Calculations on a pair of neutral C and Xe atoms in vacuum (lowest unrestricted SCF solution located) with scalar-relativistic r²SCAN yield a ⟨S²⟩ value at R = 0.15 Å of 0.00, a ⟨S²⟩ value at R = 0.2 Å of 0.00, a ⟨S²⟩ value at R = 0.25 Å of 0.00, a ⟨S²⟩ value at R = 0.3 Å of 0.00, a ⟨S²⟩ value at R = 0.35 Å of 0.00 and a ⟨S²⟩ value at R = 0.4 Å of 2.01.
Calculations on a pair of neutral Li and Sc atoms in vacuum (lowest unrestricted SCF solution located) with scalar-relativistic r²SCAN yield a ⟨S²⟩ value at R = 2.2 Å of 2.26 and a ⟨S²⟩ value at R = 2.4 Å of 2.27.
Calculations on a pair of neutral S and Mn atoms in vacuum (lowest unrestricted SCF solution located) with scalar-relativistic r²SCAN yield a ⟨S²⟩ value at R = 0.5 Å of 0.75, a ⟨S²⟩ value at R = 0.6 Å of 0.76, a ⟨S²⟩ value at R = 0.7 Å of 3.76, a ⟨S²⟩ value at R = 0.8 Å of 3.76, a ⟨S²⟩ value at R = 0.9 Å of 0.76 and a ⟨S²⟩ value at R = 1 Å of 3.76.
Calculations on a pair of neutral O and Fe atoms in vacuum (lowest unrestricted SCF solution located) with scalar-relativistic r²SCAN yield a ⟨S²⟩ value at R = 0.4 Å of 2.10, a ⟨S²⟩ value at R = 0.45 Å of 2.01, a ⟨S²⟩ value at R = 0.5 Å of 2.00, a ⟨S²⟩ value at R = 0.6 Å of 2.00, a ⟨S²⟩ value at R = 0.7 Å of 2.00 and a ⟨S²⟩ value at R = 0.8 Å of 2.00.
With scalar-relativistic r²SCAN, we obtain for a pair of neutral Y and Ta atoms in vacuum (lowest unrestricted SCF solution located) a ⟨S²⟩ value at R = 0.35 Å of 6.00, a ⟨S²⟩ value at R = 0.4 Å of 0.00, a ⟨S²⟩ value at R = 0.45 Å of 0.00, a ⟨S²⟩ value at R = 0.5 Å of 0.00, a ⟨S²⟩ value at R = 0.6 Å of 0.00 and a ⟨S²⟩ value at R = 0.7 Å of 0.00.
With scalar-relativistic r²SCAN, we obtain for a pair of neutral Mo and Pd atoms in vacuum (lowest unrestricted SCF solution located) a ⟨S²⟩ value at R = 0.7 Å of 6.10, a ⟨S²⟩ value at R = 0.8 Å of 6.06, a ⟨S²⟩ value at R = 0.9 Å of 6.06, a ⟨S²⟩ value at R = 1 Å of 6.06, a ⟨S²⟩ value at R = 1.1 Å of 6.05 and a ⟨S²⟩ value at R = 1.2 Å of 2.00.
With scalar-relativistic r²SCAN, we obtain for a pair of neutral Ag and Sn atoms in vacuum (lowest unrestricted SCF solution located) a ⟨S²⟩ value at R = 0.35 Å of 3.77, a ⟨S²⟩ value at R = 0.4 Å of 0.76, a ⟨S²⟩ value at R = 0.45 Å of 0.77, a ⟨S²⟩ value at R = 0.5 Å of 1.76, a ⟨S²⟩ value at R = 0.6 Å of 0.76 and a ⟨S²⟩ value at R = 0.7 Å of 0.79.
With scalar-relativistic r²SCAN, we obtain for a pair of neutral H and Li atoms in vacuum (lowest unrestricted SCF solution located) a ⟨S²⟩ value at R = 0.05 Å of 0.00, a ⟨S²⟩ value at R = 0.07 Å of 0.03, a ⟨S²⟩ value at R = 0.1 Å of 0.17, a ⟨S²⟩ value at R = 0.125 Å of 0.24, a ⟨S²⟩ value at R = 0.15 Å of 0.33 and a ⟨S²⟩ value at R = 0.2 Å of 0.49.
Calculations on a pair of neutral Ca and Cu atoms in vacuum (lowest unrestricted SCF solution located) with scalar-relativistic r²SCAN yield a ⟨S²⟩ value at R = 0.2 Å of 8.76, a ⟨S²⟩ value at R = 0.25 Å of 0.75, a ⟨S²⟩ value at R = 0.3 Å of 0.75, a ⟨S²⟩ value at R = 0.35 Å of 0.75, a ⟨S²⟩ value at R = 0.4 Å of 0.75 and a ⟨S²⟩ value at R = 0.45 Å of 0.77.
With scalar-relativistic r²SCAN, we obtain for a pair of neutral Mg and Co atoms in vacuum (lowest unrestricted SCF solution located) a ⟨S²⟩ value at R = 1 Å of 0.76, a ⟨S²⟩ value at R = 1.1 Å of 0.77, a ⟨S²⟩ value at R = 1.2 Å of 0.79, a ⟨S²⟩ value at R = 1.3 Å of 0.78, a ⟨S²⟩ value at R = 1.4 Å of 1.23 and a ⟨S²⟩ value at R = 1.5 Å of 1.19.
With scalar-relativistic r²SCAN, we obtain for a pair of neutral He and Mg atoms in vacuum (lowest unrestricted SCF solution located) a ⟨S²⟩ value at R = 0.6 Å of 0.00, a ⟨S²⟩ value at R = 0.7 Å of 0.00, a ⟨S²⟩ value at R = 0.8 Å of 0.00, a ⟨S²⟩ value at R = 0.9 Å of 0.00, a ⟨S²⟩ value at R = 1 Å of 0.00 and a ⟨S²⟩ value at R = 1.1 Å of 0.00.
Calculations on an isolated pair of neutral Ni and Tc atoms (lowest electronic state found, spin-unrestricted) with scalar-relativistic r²SCAN yield a ⟨S²⟩ value at R = 0.7 Å of 3.77, a ⟨S²⟩ value at R = 0.8 Å of 3.78, a ⟨S²⟩ value at R = 0.9 Å of 3.83, a ⟨S²⟩ value at R = 1 Å of 3.92, a ⟨S²⟩ value at R = 1.1 Å of 0.80 and a ⟨S²⟩ value at R = 1.2 Å of 0.80.
Calculations on a pair of neutral Cs and Ta atoms in vacuum (lowest unrestricted SCF solution located) with scalar-relativistic r²SCAN yield a ⟨S²⟩ value at R = 0.4 Å of 0.00, a ⟨S²⟩ value at R = 0.45 Å of 0.00, a ⟨S²⟩ value at R = 0.5 Å of 2.00, a ⟨S²⟩ value at R = 0.6 Å of 1.00, a ⟨S²⟩ value at R = 0.7 Å of 2.02 and a ⟨S²⟩ value at R = 0.8 Å of 2.01.
With scalar-relativistic r²SCAN, we obtain for a pair of neutral B and Cd atoms in vacuum (lowest unrestricted SCF solution located) a ⟨S²⟩ value at R = 0.125 Å of 0.76, a ⟨S²⟩ value at R = 0.15 Å of 0.76, a ⟨S²⟩ value at R = 0.2 Å of 3.75, a ⟨S²⟩ value at R = 0.25 Å of 3.75, a ⟨S²⟩ value at R = 0.3 Å of 3.75 and a ⟨S²⟩ value at R = 0.35 Å of 3.75.
With scalar-relativistic r²SCAN, we obtain for a pair of neutral Mg and Se atoms in vacuum (lowest unrestricted SCF solution located) a ⟨S²⟩ value at R = 0.2 Å of 2.00, a ⟨S²⟩ value at R = 0.25 Å of 2.00, a ⟨S²⟩ value at R = 0.3 Å of 2.00, a ⟨S²⟩ value at R = 0.35 Å of 0.00, a ⟨S²⟩ value at R = 0.4 Å of 0.00 and a ⟨S²⟩ value at R = 0.45 Å of 0.00.
Calculations on a pair of neutral Ca and I atoms in vacuum (lowest unrestricted SCF solution located) with scalar-relativistic r²SCAN yield a ⟨S²⟩ value at R = 2 Å of 0.75, a ⟨S²⟩ value at R = 2.2 Å of 0.75 and a ⟨S²⟩ value at R = 2.4 Å of 0.75.